{"formula": "MgAg2I4", "sg": "I-42m, no. 121", "xc": "PBEsol", "atomic volume [Å3/atom]": 35.8}